Relaxed structures from a DFT study of Ni on Mg's site in MgZn7Se8 (F-43m)

They can include metastable forms and reference structures, such as a clean host or a free molecule. Learned potentials proposed many of the starting structures, and made any amorphous part.

A periodic cell (Mg3NiSe32Zn28, atomic moments summing to 1.8 μB), relaxed in r2SCAN:
64
Lattice="0 11.4043 0 -11.4043 0 0 0 0 11.4043" pbc="T T T"
Zn -8.583 8.591 -0.001
Zn -2.847 8.554 0.008
Ni -0.051 11.35 0.048
Se -10.014 1.388 1.348
Se -4.263 1.422 1.416
Se -7.172 4.227 1.438
Se -1.415 4.284 1.414
Se -9.981 7.137 1.418
Se -7.117 9.986 1.414
Se -1.439 9.966 1.44
Se -4.24 7.16 1.463
Zn -5.704 2.843 2.831
Zn -0.001 2.821 2.811
Zn -8.557 5.693 2.829
Zn -0.009 8.553 2.848
Zn -8.582 11.4 2.811
Zn -2.855 5.686 2.853
Zn -5.714 8.543 2.853
Zn -2.851 11.394 2.851
Se -7.172 1.452 4.211
Se -9.95 4.229 4.213
Se -1.465 7.159 4.239
Se -4.244 9.935 4.242
Se -1.418 1.422 4.263
Se -4.278 4.26 4.277
Se -7.141 7.12 4.275
Se -9.979 9.981 4.264
Zn -11.394 0.006 5.694
Mg -5.703 0.007 5.702
Zn -2.833 2.844 5.704
Zn -8.548 2.853 5.677
Mg -11.394 5.7 5.702
Zn -5.702 5.698 5.7
Zn -2.855 8.544 5.712
Zn -8.554 8.566 5.704
Se -9.966 1.437 7.11
Se -7.124 4.277 7.123
Se -4.277 7.121 7.139
Se -1.416 9.985 7.116
Se -4.212 1.451 7.171
Se -1.438 4.227 7.172
Se -9.95 7.19 7.172
Se -7.174 9.962 7.173
Zn -5.677 2.853 8.546
Zn -8.546 5.724 8.546
Zn -8.573 0.017 8.573
Zn -11.387 2.829 8.573
Zn -2.831 5.694 8.556
Zn -5.704 8.567 8.555
Zn -0.001 8.591 8.583
Zn -2.811 11.4 8.582
Se -4.214 4.23 9.949
Se -7.111 1.438 9.965
Se -1.347 1.389 10.011
Se -9.963 4.291 9.963
Se -1.419 7.137 9.98
Se -7.172 7.19 9.95
Se -4.264 9.982 9.979
Se -10.011 10.056 10.011
Zn -5.695 0.007 11.393
Zn -8.575 2.827 11.388
Zn -2.811 2.82 11.401
Zn -11.394 5.705 11.392
Mg -5.702 5.7 11.394

A periodic cell (Mg3NiSe32Zn28, charge +2), relaxed in r2SCAN:
64
Lattice="0 11.4043 0 -11.4043 0 0 0 0 11.4043" pbc="T T T"
Zn -2.816 2.811 0.037
Zn -2.859 8.537 0.006
Zn -8.604 8.589 0.044
Ni -0.065 11.359 0.04
Se -10.056 1.353 1.266
Se -4.267 1.401 1.407
Se -7.188 4.213 1.433
Se -1.417 4.283 1.408
Se -10.003 7.129 1.413
Se -7.126 9.988 1.41
Se -1.377 10.007 1.389
Se -4.246 7.16 1.46
Zn -5.717 2.835 2.83
Zn -0.043 2.813 2.808
Zn -8.564 5.682 2.833
Zn -8.598 11.364 2.807
Zn -2.881 5.68 2.857
Zn -5.725 8.526 2.856
Zn -0.018 8.52 2.867
Zn -2.869 11.386 2.853
Se -7.197 1.442 4.19
Se -9.959 4.205 4.193
Se -1.482 7.146 4.24
Se -4.253 9.928 4.232
Se -1.428 1.409 4.25
Se -4.292 4.249 4.272
Se -7.157 7.117 4.275
Se -9.997 9.976 4.252
Zn -11.397 0.007 5.687
Zn -2.86 2.833 5.702
Zn -8.547 2.851 5.673
Zn -5.721 5.685 5.695
Mg -0.001 5.692 5.703
Zn -2.881 8.527 5.703
Zn -8.569 8.554 5.708
Mg -5.713 11.399 5.703
Se -9.969 1.434 7.093
Se -7.131 4.274 7.12
Se -4.298 7.118 7.139
Se -1.42 9.985 7.105
Se -4.197 1.433 7.192
Se -1.453 4.209 7.174
Se -9.969 7.211 7.194
Se -7.198 9.959 7.182
Zn -11.355 2.84 8.546
Zn -5.68 2.849 8.532
Zn -8.548 5.732 8.533
Zn -2.859 5.68 8.546
Zn -8.574 0.048 8.559
Zn -5.726 8.559 8.557
Zn -0.05 8.595 8.588
Zn -2.806 11.358 8.586
Se -9.96 4.296 9.948
Se -7.114 1.443 9.954
Se -1.271 1.367 10.033
Se -4.204 4.2 9.952
Se -1.429 7.134 9.981
Se -7.206 7.208 9.959
Se -4.261 9.979 9.987
Se -10.055 10.131 10.047
Zn -5.716 0.006 11.376
Zn -8.572 2.838 11.35
Zn -11.397 5.689 11.374
Mg -5.71 5.695 11.394

A periodic cell (Mg3NiSe32Zn28, charge +2, atomic moments summing to 1.7 μB), relaxed in r2SCAN:
64
Lattice="0 11.4043 0 -11.4043 0 0 0 0 11.4043" pbc="T T T"
Zn -2.842 2.836 0.035
Mg -5.696 5.707 0.003
Zn -8.567 8.56 0.037
Se -1.341 10.062 1.345
Se -10.029 1.373 1.379
Se -4.28 1.427 1.425
Se -7.178 4.221 1.443
Se -1.421 4.289 1.423
Se -9.975 7.12 1.425
Se -4.206 7.195 1.444
Se -7.112 9.98 1.424
Zn -2.828 0.024 2.825
Zn -0.038 2.838 2.839
Zn -11.377 8.576 2.823
Zn -8.564 11.364 2.838
Zn -5.722 2.849 2.854
Zn -8.552 5.676 2.852
Zn -2.857 5.719 2.856
Zn -5.682 8.541 2.857
Se -7.183 1.448 4.22
Se -9.953 4.218 4.221
Se -1.439 7.194 4.209
Se -4.208 9.961 4.211
Se -1.421 1.428 4.28
Se -4.271 4.276 4.271
Se -7.126 7.128 4.27
Se -9.971 9.979 4.28
Zn -11.397 0.002 5.7
Zn -8.557 2.842 5.691
Zn -2.858 2.85 5.713
Zn -5.708 5.692 5.699
Mg -0.003 5.707 5.695
Zn -8.549 8.541 5.714
Zn -2.856 8.543 5.68
Mg -5.696 11.399 5.696
Se -9.976 1.427 7.129
Se -7.127 4.272 7.121
Se -4.269 7.13 7.123
Se -1.419 9.984 7.116
Se -4.216 1.45 7.184
Se -1.441 4.221 7.178
Se -9.951 7.186 7.186
Se -7.181 9.96 7.18
Zn -5.696 2.848 8.545
Zn -8.55 5.704 8.545
Zn -2.857 5.677 8.543
Zn -5.721 8.541 8.542
Zn -8.574 0.017 8.573
Zn -11.385 2.83 8.572
Zn -0.039 8.56 8.565
Zn -2.842 11.364 8.564
Se -7.124 1.43 9.973
Se -1.376 1.373 10.035
Se -4.219 4.218 9.952
Se -9.969 4.276 9.972
Se -1.422 7.12 9.977
Se -7.185 7.184 9.953
Se -10.031 10.025 10.035
Se -4.28 9.978 9.975
Ni -11.378 0.024 11.383
Zn -5.708 0.003 11.395
Zn -8.571 2.83 11.379
Zn -11.396 5.69 11.394
Zn -2.827 8.575 11.373

A periodic cell (Mg3NiSe32Zn28, charge +2, atomic moments summing to 3.2 μB), relaxed in r2SCAN:
64
Lattice="0 11.4043 0 -11.4043 0 0 0 0 11.4043" pbc="T T T"
Zn -2.841 2.839 0.035
Mg -5.696 5.707 0.002
Zn -8.563 8.561 0.038
Se -10.036 1.366 1.364
Se -4.28 1.427 1.423
Se -7.176 4.222 1.442
Se -1.418 4.284 1.424
Se -9.974 7.119 1.425
Se -4.203 7.196 1.449
Se -7.116 9.983 1.425
Se -1.349 10.053 1.353
Zn -2.831 0.024 2.829
Zn -0.024 2.833 2.834
Zn -11.376 8.571 2.828
Zn -8.569 11.376 2.834
Zn -5.72 2.845 2.857
Zn -8.553 5.676 2.856
Zn -2.852 5.704 2.853
Zn -5.695 8.546 2.853
Se -7.184 1.447 4.22
Se -9.954 4.217 4.222
Se -1.441 7.192 4.207
Se -4.21 9.959 4.209
Se -1.423 1.433 4.281
Se -4.272 4.278 4.268
Se -7.123 7.128 4.267
Se -9.967 9.977 4.282
Mg -5.696 0.001 5.696
Zn -8.549 2.85 5.694
Zn -2.864 2.853 5.715
Mg -11.401 5.707 5.695
Zn -5.699 5.701 5.697
Zn -8.547 8.536 5.716
Zn -2.856 8.543 5.683
Zn -0.012 11.388 5.696
Se -9.977 1.426 7.121
Se -7.12 4.28 7.123
Se -4.269 7.131 7.122
Se -1.426 9.977 7.118
Se -4.217 1.45 7.186
Se -1.443 4.224 7.177
Se -9.951 7.185 7.187
Se -7.177 9.958 7.18
Zn -5.699 2.849 8.547
Zn -8.55 5.701 8.547
Zn -2.859 5.684 8.544
Zn -5.714 8.54 8.545
Zn -8.571 0.016 8.568
Zn -11.388 2.833 8.569
Zn -0.029 8.568 8.569
Zn -2.834 11.375 8.569
Se -7.118 1.428 9.979
Se -1.38 1.386 10.03
Se -4.218 4.22 9.951
Se -9.973 4.284 9.978
Se -1.425 7.123 9.972
Se -7.183 7.185 9.951
Se -10.016 10.022 10.031
Se -4.277 9.976 9.971
Ni -11.393 0.009 11.372
Zn -8.574 2.829 11.382
Zn -0.01 5.699 11.4
Zn -2.828 8.572 11.372
Zn -5.701 11.39 11.4

A periodic cell (Mg3NiSe32Zn28, charge +4, atomic moments summing to 1.7 μB), relaxed in r2SCAN:
64
Lattice="0 11.4043 0 -11.4043 0 0 0 0 11.4043" pbc="T T T"
Zn -2.846 2.843 0.043
Mg -5.699 5.704 0.004
Zn -8.559 8.557 0.044
Se -1.336 10.064 1.342
Se -10.043 1.361 1.355
Se -4.279 1.43 1.421
Se -7.181 4.219 1.442
Se -1.417 4.291 1.422
Se -9.971 7.121 1.421
Se -4.198 7.201 1.447
Se -7.109 9.984 1.423
Zn -2.833 0.026 2.829
Zn -0.035 2.837 2.839
Zn -11.373 8.567 2.829
Zn -8.564 11.368 2.837
Zn -5.727 2.846 2.861
Zn -8.553 5.674 2.861
Zn -2.86 5.707 2.859
Zn -5.69 8.539 2.859
Se -7.187 1.45 4.215
Se -9.951 4.214 4.215
Se -1.44 7.196 4.202
Se -4.205 9.962 4.204
Se -1.422 1.434 4.28
Se -4.271 4.276 4.269
Se -7.123 7.13 4.269
Se -9.965 9.979 4.279
Zn -8.55 2.849 5.693
Zn -2.866 2.85 5.724
Zn -5.706 5.694 5.703
Mg 0.001 5.704 5.697
Zn -8.549 8.534 5.723
Zn -2.863 8.537 5.678
Mg -5.699 11.402 5.697
Zn -0.007 11.393 5.7
Se -9.972 1.431 7.122
Se -7.121 4.279 7.125
Se -4.269 7.131 7.122
Se -1.424 9.979 7.112
Se -4.211 1.452 7.189
Se -1.442 4.221 7.182
Se -9.949 7.191 7.19
Se -7.181 9.96 7.184
Zn -5.697 2.848 8.548
Zn -8.551 5.704 8.547
Zn -2.862 5.678 8.546
Zn -5.722 8.536 8.544
Zn -8.573 0.017 8.57
Zn -11.385 2.831 8.57
Zn -0.037 8.564 8.565
Zn -2.838 11.367 8.565
Se -4.212 4.217 9.948
Se -7.186 7.19 9.949
Se -7.118 1.432 9.974
Se -1.37 1.382 10.038
Se -9.968 4.283 9.972
Se -1.423 7.124 9.971
Se -10.022 10.031 10.038
Se -4.276 9.977 9.969
Ni -11.389 0.013 11.368
Zn -8.575 2.827 11.379
Zn -0.004 5.695 11.396
Zn -2.83 8.57 11.37
Zn -5.704 11.395 11.396

A periodic cell (Mg3NiSe32Zn28, charge -2), relaxed in r2SCAN with forces of up to 0.11 eV/Å left:
64
Lattice="0 11.4043 0 -11.4043 0 0 0 0 11.4043" pbc="T T T"
Zn -8.613 2.793 0.049
Mg -5.698 5.708 0
Zn -2.772 8.635 0.044
Se -10.055 1.35 1.343
Se -1.324 10.082 1.323
Se -4.256 1.433 1.414
Se -1.413 4.282 1.412
Se -9.972 7.15 1.414
Se -4.223 7.183 1.443
Se -7.124 9.993 1.413
Se -7.165 4.241 1.453
Zn -8.604 0.055 2.786
Zn -11.351 2.801 2.785
Zn -5.688 2.848 2.829
Zn -8.559 5.718 2.83
Zn -2.832 5.709 2.832
Zn -5.697 8.574 2.832
Zn -0.044 8.635 2.771
Zn -2.772 11.361 2.77
Se -7.161 1.468 4.233
Se -9.94 4.245 4.232
Se -1.443 7.183 4.222
Se -4.223 9.963 4.223
Se -1.414 1.432 4.255
Se -4.264 4.284 4.264
Se -7.122 7.142 4.264
Se -9.973 9.992 4.257
Zn -11.397 0.011 5.689
Mg -5.698 0.001 5.698
Zn -8.573 2.836 5.711
Zn -2.828 2.847 5.688
Zn -5.694 5.712 5.694
Mg -0.001 5.707 5.698
Zn -8.559 8.576 5.688
Zn -2.832 8.574 5.696
Se -9.983 1.422 7.139
Se -7.126 4.281 7.125
Se -4.264 7.142 7.122
Se -1.414 9.994 7.123
Se -4.233 1.467 7.161
Se -1.452 4.239 7.166
Se -9.941 7.174 7.161
Se -7.166 9.952 7.165
Zn -2.787 0.054 8.604
Zn -5.711 2.835 8.571
Zn -0.046 2.792 8.616
Zn -8.573 5.696 8.571
Zn -2.829 5.717 8.558
Zn -11.354 8.621 8.604
Zn -5.688 8.576 8.558
Zn -8.612 11.357 8.614
Se -4.233 4.245 9.938
Se -7.162 7.173 9.938
Se -7.139 1.423 9.984
Se -9.983 4.268 9.985
Se -1.415 7.149 9.973
Se -4.257 9.992 9.973
Se -1.344 1.35 10.054
Se -10.054 10.061 10.053
Ni -11.392 0.011 11.391
Zn -5.69 0.011 11.397
Zn -2.786 2.801 11.35
Zn -11.397 5.718 11.397
Zn -8.603 8.622 11.351

A periodic cell (Mg3NiSe32Zn28, charge -1, atomic moments summing to 1 μB), relaxed in r2SCAN with forces of up to 0.22 eV/Å left:
64
Lattice="0 11.4043 0 -11.4043 0 0 0 0 11.4043" pbc="T T T"
Zn -8.604 2.796 0.022
Zn -2.797 8.6 0.043
Se -10.048 1.353 1.346
Se -4.261 1.425 1.417
Se -7.171 4.223 1.443
Se -1.411 4.281 1.414
Se -9.973 7.136 1.42
Se -7.116 9.987 1.413
Se -1.377 10.024 1.42
Se -4.227 7.17 1.452
Zn -8.599 0.022 2.788
Zn -11.382 2.796 2.792
Zn -5.69 2.843 2.83
Zn -8.558 5.697 2.828
Zn -2.834 5.699 2.839
Zn -5.699 8.562 2.839
Zn -0.025 8.579 2.817
Zn -2.823 11.372 2.817
Se -7.168 1.455 4.211
Se -9.946 4.226 4.214
Se -1.451 7.162 4.242
Se -4.237 9.945 4.244
Se -1.418 1.42 4.262
Se -4.265 4.274 4.27
Se -7.124 7.127 4.266
Se -9.974 9.981 4.26
Zn -11.39 0.005 5.696
Mg -5.7 0.008 5.7
Zn -8.556 2.839 5.686
Zn -2.827 2.845 5.7
Mg -11.389 5.702 5.701
Zn -5.695 5.7 5.703
Zn -8.547 8.572 5.697
Zn -2.833 8.562 5.708
Se -9.968 1.432 7.126
Se -7.122 4.271 7.126
Se -4.264 7.13 7.129
Se -1.409 9.991 7.13
Se -4.214 1.453 7.168
Se -1.443 4.241 7.164
Se -9.942 7.188 7.171
Se -7.157 9.954 7.17
Zn -2.785 0.039 8.607
Zn -5.685 2.837 8.563
Zn -0.02 2.814 8.591
Zn -8.551 5.711 8.56
Zn -2.828 5.704 8.56
Zn -11.365 8.611 8.611
Zn -5.683 8.569 8.561
Zn -8.589 11.378 8.593
Se -4.234 4.25 9.941
Se -7.148 7.171 9.94
Se -7.123 1.427 9.975
Se -1.382 1.433 10.038
Se -9.968 4.276 9.971
Se -1.416 7.144 9.982
Se -9.973 10.019 10.039
Se -4.247 9.985 9.98
Zn -5.687 0.003 11.395
Zn -2.82 2.829 11.381
Zn -11.39 5.706 11.397
Mg -5.7 5.702 11.403
Zn -8.573 8.582 11.382
Ni -0.043 11.361 11.381

A periodic cell (Mg3NiSe32Zn28, charge +1, atomic moments summing to 2.5 μB), relaxed in r2SCAN:
64
Lattice="0 11.4043 0 -11.4043 0 0 0 0 11.4043" pbc="T T T"
Zn -2.839 2.834 0.032
Mg -5.695 5.707 0
Zn -8.569 8.563 0.034
Se -1.347 10.056 1.347
Se -10.027 1.375 1.383
Se -4.281 1.424 1.422
Se -7.176 4.222 1.441
Se -1.422 4.283 1.421
Se -9.978 7.12 1.423
Se -4.21 7.19 1.44
Se -7.117 9.98 1.422
Zn -2.827 0.025 2.826
Zn -0.033 2.835 2.84
Zn -8.547 5.683 2.85
Zn -11.377 8.577 2.825
Zn -8.566 11.368 2.84
Zn -5.715 2.852 2.852
Zn -2.855 5.716 2.853
Zn -5.684 8.545 2.853
Se -7.182 1.449 4.22
Se -9.951 4.219 4.221
Se -1.441 7.189 4.21
Se -4.213 9.959 4.212
Se -1.423 1.425 4.28
Se -4.272 4.276 4.269
Se -7.125 7.128 4.268
Se -9.975 9.977 4.281
Zn -11.399 0.001 5.702
Zn -8.552 2.846 5.696
Zn -2.855 2.853 5.712
Zn -5.702 5.698 5.7
Mg -0.001 5.707 5.695
Zn -8.546 8.544 5.713
Zn -2.854 8.545 5.682
Mg -5.695 11.4 5.696
Se -9.978 1.425 7.126
Se -7.125 4.274 7.123
Se -4.27 7.129 7.123
Se -1.423 9.98 7.116
Se -4.219 1.449 7.182
Se -1.442 4.221 7.175
Se -9.952 7.182 7.184
Se -7.18 9.959 7.178
Zn -2.853 5.683 8.544
Zn -5.716 8.545 8.544
Zn -8.572 0.019 8.571
Zn -11.384 2.831 8.571
Zn -5.697 2.847 8.551
Zn -8.552 5.701 8.551
Zn -0.036 8.562 8.567
Zn -2.84 11.367 8.566
Se -7.127 1.426 9.977
Se -1.381 1.372 10.028
Se -4.221 4.218 9.951
Se -9.976 4.275 9.976
Se -1.425 7.119 9.976
Se -7.185 7.182 9.952
Se -10.03 10.021 10.028
Se -4.282 9.976 9.974
Ni -11.38 0.022 11.384
Zn -5.705 0.001 11.398
Zn -8.571 2.832 11.383
Zn -11.399 5.695 11.398
Zn -2.825 8.578 11.376

A periodic cell (Mg3NiSe32Zn28, charge +3, atomic moments summing to 1 μB), relaxed in r2SCAN:
64
Lattice="0 11.4043 0 -11.4043 0 0 0 0 11.4043" pbc="T T T"
Zn -2.852 2.83 0.033
Zn -8.571 8.547 0.033
Se -1.341 10.057 1.33
Se -10.036 1.364 1.364
Se -4.284 1.411 1.41
Se -7.183 4.215 1.434
Se -1.425 4.276 1.412
Se -9.986 7.112 1.41
Se -4.21 7.189 1.426
Se -7.121 9.972 1.411
Zn -2.832 0.017 2.825
Zn -5.726 2.837 2.842
Zn -0.04 2.835 2.839
Zn -8.557 5.675 2.843
Zn -2.869 5.708 2.84
Zn -5.688 8.53 2.842
Zn -11.376 8.566 2.823
Zn -8.564 11.358 2.835
Se -7.186 1.443 4.208
Se -9.952 4.213 4.209
Se -1.45 7.184 4.193
Se -4.213 9.947 4.197
Se -1.423 1.42 4.269
Se -4.276 4.265 4.254
Se -7.125 7.118 4.255
Se -9.97 9.97 4.268
Zn -8.564 2.831 5.683
Zn -2.869 2.838 5.704
Zn -5.715 5.677 5.69
Mg -0.011 5.7 5.688
Zn -8.55 8.523 5.704
Zn -2.862 8.532 5.674
Mg -5.701 11.386 5.689
Zn -0.001 11.388 5.689
Se -9.983 1.413 7.114
Se -7.132 4.26 7.109
Se -4.277 7.119 7.108
Se -1.424 9.972 7.108
Se -4.219 1.44 7.176
Se -1.451 4.209 7.169
Se -9.954 7.178 7.177
Se -7.188 9.946 7.171
Zn -5.706 2.832 8.537
Zn -8.558 5.687 8.535
Zn -2.866 5.673 8.537
Zn -5.724 8.528 8.535
Zn -8.574 0.011 8.565
Zn -11.381 2.827 8.561
Zn -0.04 8.552 8.556
Zn -2.84 11.362 8.556
Se -4.224 4.205 9.937
Se -7.195 7.176 9.938
Se -7.128 1.419 9.967
Se -1.369 1.367 10.028
Se -9.973 4.268 9.967
Se -1.425 7.114 9.962
Se -10.037 10.026 10.029
Se -4.279 9.97 9.958
Ni -11.382 0.019 11.374
Zn -8.571 2.823 11.375
Mg -5.701 5.699 11.396
Zn -0.004 5.679 11.385
Zn -2.83 8.566 11.362
Zn -5.713 11.389 11.384

A periodic cell (Mg7NiSe64Zn56, atomic moments summing to 1.8 μB), relaxed in r2SCAN:
128
Lattice="-11.4043 0 11.4043 0 11.4043 11.4043 -11.4043 11.4043 0" pbc="T T T"
Zn -5.696 2.856 2.844
Zn -8.553 5.712 2.845
Zn -11.404 8.545 2.863
Se -4.273 4.279 4.274
Se -7.126 7.132 4.274
Se -9.981 9.982 4.27
Se -12.828 12.826 4.269
Zn -8.547 2.861 5.693
Zn -2.845 2.856 5.697
Zn -5.699 5.708 5.699
Zn -14.26 8.552 5.709
Zn -8.552 8.561 5.697
Zn -11.405 11.405 5.7
Zn -8.559 14.251 5.699
Se -7.124 4.281 7.124
Se -4.273 7.132 7.127
Se -12.83 9.979 7.127
Se -9.981 12.827 7.131
Se -9.943 7.168 7.154
Se -7.16 9.948 7.16
Se -15.642 12.867 7.154
Se -12.862 15.651 7.161
Zn -5.694 2.86 8.547
Zn -8.547 5.713 8.547
Zn -8.583 0.017 8.583
Zn -11.382 2.842 8.563
Zn -14.25 5.7 8.558
Zn -2.844 5.712 8.553
Zn -17.112 8.562 8.56
Zn -11.402 8.557 8.55
Zn -5.696 8.562 8.553
Zn -14.254 11.409 8.551
Zn -8.552 11.405 8.552
Zn -11.406 14.259 8.553
Zn -5.699 14.252 8.559
Zn -8.559 17.112 8.56
Se -7.153 7.167 9.944
Se -9.942 9.946 9.943
Se -12.861 12.865 9.945
Se -15.64 15.655 9.942
Se -9.968 4.286 9.971
Se -12.826 7.133 9.978
Se -15.677 9.983 9.979
Se -4.265 9.982 9.984
Se -18.523 12.838 9.969
Se -7.13 12.827 9.982
Se -9.982 15.679 9.983
Se -12.826 18.542 9.984
Zn -14.205 2.811 11.403
Zn -8.58 2.826 11.388
Zn -11.4 5.706 11.399
Zn -20 8.602 11.402
Zn -14.253 8.558 11.403
Zn -8.551 8.557 11.402
Zn -17.107 11.411 11.4
Mg -11.402 11.404 11.403
Zn -5.699 11.405 11.405
Zn -14.253 14.26 11.403
Zn -8.552 14.259 11.406
Mg -17.114 17.097 11.41
Zn -11.406 17.111 11.406
Zn -14.251 19.962 11.412
Ni -11.491 22.758 11.461
Se -21.433 12.777 12.733
Se -12.823 4.276 12.825
Se -9.978 7.132 12.826
Se -18.534 9.984 12.826
Se -7.126 9.979 12.83
Se -15.677 12.831 12.827
Se -4.267 12.825 12.829
Se -12.83 15.682 12.831
Se -9.983 18.54 12.827
Se -15.646 7.164 12.859
Se -12.864 9.947 12.864
Se -9.944 12.866 12.862
Se -18.589 15.626 12.861
Se -7.161 15.651 12.862
Se -15.65 18.565 12.868
Se -12.83 21.35 12.857
Zn -11.403 2.807 14.206
Zn -8.558 5.699 14.25
Zn -20.001 11.41 14.209
Zn -14.246 22.803 14.249
Zn -14.252 5.705 14.252
Zn -17.107 8.559 14.252
Zn -11.403 8.558 14.253
Zn -5.708 8.552 14.26
Zn -14.253 11.408 14.253
Zn -8.551 11.41 14.254
Zn -17.113 14.253 14.251
Zn -11.402 14.26 14.254
Zn -14.26 17.103 14.26
Se -12.858 7.164 15.647
Se -15.644 9.95 15.644
Se -18.591 12.857 15.622
Se -7.153 12.867 15.643
Se -21.356 15.619 15.618
Se -9.941 15.655 15.64
Se -15.645 21.347 15.646
Se -9.979 9.984 15.677
Se -12.826 12.831 15.677
Se -15.685 15.672 15.686
Se -18.541 18.528 15.687
Se -12.87 18.559 15.657
Zn -14.252 8.559 17.107
Zn -8.559 8.562 17.113
Mg -17.104 11.417 17.106
Zn -11.4 11.412 17.106
Zn -14.25 14.252 17.113
Mg -22.795 17.107 17.105
Zn -17.108 17.106 17.109
Mg -11.407 17.097 17.115
Mg -17.114 22.804 17.115
Se -12.823 9.984 18.535
Se -9.967 12.838 18.522
Se -18.535 15.679 18.535
Se -15.686 18.529 18.542
Se -15.62 12.857 18.593
Se -12.864 15.633 18.582
Se -21.357 18.593 18.592
Se -18.589 21.355 18.59
Zn -11.4 8.605 20.003
Zn -14.206 11.41 20
Se -12.731 12.807 21.409
Se -15.618 15.619 21.356
Se -18.59 18.592 21.357
Se -21.436 21.479 21.443
Mg -17.104 17.106 22.796

A periodic cell (Mg7NiSe64Zn56, charge -1, atomic moments summing to 1 μB), relaxed in r2SCAN:
128
Lattice="-11.4043 0 11.4043 0 11.4043 11.4043 -11.4043 11.4043 0" pbc="T T T"
Zn -5.696 2.847 2.848
Zn -8.563 5.714 2.847
Se -4.276 4.279 4.281
Se -7.128 7.131 4.281
Se -9.984 9.975 4.271
Se -12.837 12.824 4.272
Zn -8.562 2.847 5.717
Zn -5.702 5.708 5.708
Zn -8.561 8.567 5.698
Zn -11.411 11.4 5.686
Zn -14.247 14.253 5.698
Se -7.128 4.279 7.135
Se -4.274 7.133 7.137
Se -12.838 9.972 7.128
Se -9.983 12.827 7.126
Se -9.944 7.159 7.161
Se -7.157 9.946 7.164
Se -15.651 12.866 7.161
Se -12.865 15.654 7.165
Zn -8.562 5.698 8.568
Zn -11.409 8.551 8.55
Zn -5.69 8.57 8.57
Zn -14.261 11.404 8.551
Zn -8.552 11.409 8.551
Zn -17.115 14.252 8.566
Zn -11.404 14.259 8.552
Zn -14.244 17.125 8.57
Se -7.156 7.161 9.95
Se -9.946 9.944 9.945
Se -12.864 12.862 9.948
Se -15.647 15.652 9.948
Se -9.984 4.266 9.981
Se -12.835 7.126 9.977
Se -15.684 9.974 9.977
Se -4.26 9.986 9.989
Se -18.54 12.827 9.98
Se -7.127 12.831 9.98
Se -9.979 15.682 9.98
Se -12.824 18.552 9.99
Zn -11.41 5.688 11.403
Zn -14.261 8.552 11.405
Zn -8.552 8.552 11.408
Zn -17.124 11.403 11.404
Mg -11.404 11.402 11.406
Zn -5.689 11.406 11.408
Ni -0.05 11.368 11.374
Zn -20.023 14.193 11.433
Zn -14.259 14.259 11.409
Zn -8.551 14.261 11.405
Mg -17.111 17.101 11.42
Zn -11.406 17.124 11.41
Zn -14.205 20.014 11.455
Se -12.834 4.266 12.829
Se -9.983 7.126 12.832
Se -18.54 9.976 12.831
Se -7.129 9.977 12.836
Se -21.462 12.745 12.753
Se -15.684 12.828 12.832
Se -4.274 12.828 12.835
Se -12.834 15.681 12.837
Se -9.982 18.539 12.834
Se -12.786 21.433 12.821
Se -15.65 7.159 12.869
Se -12.865 9.945 12.866
Se -9.947 12.863 12.865
Se -18.589 15.626 12.852
Se -7.161 15.65 12.868
Se -15.641 18.573 12.862
Zn -20.02 11.429 14.197
Zn -22.791 14.187 14.192
Zn -11.442 19.995 14.219
Zn -14.228 22.774 14.22
Zn -14.245 5.699 14.252
Zn -17.113 8.567 14.253
Zn -11.405 8.554 14.262
Zn -14.258 11.41 14.262
Zn -8.552 11.406 14.263
Zn -17.127 14.252 14.255
Zn -11.408 14.26 14.262
Zn -19.966 17.089 14.253
Zn -14.264 17.115 14.264
Zn -17.104 19.951 14.262
Se -18.586 12.847 15.631
Se -21.369 15.622 15.625
Se -12.866 18.565 15.648
Se -15.65 21.345 15.648
Se -12.862 7.162 15.659
Se -15.646 9.946 15.657
Se -9.98 9.979 15.688
Se -12.832 12.831 15.689
Se -7.16 12.865 15.656
Se -9.944 15.649 15.653
Se -15.69 15.673 15.678
Se -18.543 18.522 15.678
Zn -14.244 8.569 17.127
Mg -17.109 11.417 17.106
Zn -11.405 11.408 17.131
Zn -19.965 14.251 17.088
Zn -14.263 14.262 17.118
Mg -22.795 17.102 17.106
Zn -17.115 17.102 17.105
Mg -11.414 17.104 17.111
Zn -14.265 19.949 17.101
Zn -19.958 19.954 17.118
Mg -17.109 22.798 17.112
Se -9.978 12.83 18.546
Se -18.543 15.672 18.527
Se -15.688 18.525 18.532
Se -12.826 9.984 18.556
Se -15.641 12.859 18.577
Se -12.864 15.642 18.573
Se -21.357 18.576 18.58
Se -18.574 21.348 18.573
Zn -14.205 11.454 20.013
Zn -11.442 14.213 20.001
Zn -17.102 14.261 19.953
Zn -19.955 17.115 19.955
Zn -14.263 17.098 19.954
Zn -22.761 20.018 20.019
Zn -17.118 19.952 19.955
Zn -20 22.776 20.001
Se -12.786 12.81 21.437
Se -15.647 15.642 21.352
Se -18.572 18.568 21.353
Se -21.401 21.438 21.443
Zn -14.224 14.215 22.779
Mg -17.107 17.107 22.802
Zn -20 19.997 22.781
